First-principles data

PtIrGe2Si2 (space group R-3m) was studied in TPSS, where its calculated band gap equals 0.0 eV. Within B1WC, Cs3SbO4 (space group Imm2) (cell parameters taken from Cs3BiO4) is found to have a calculated band gap of 4.2 eV.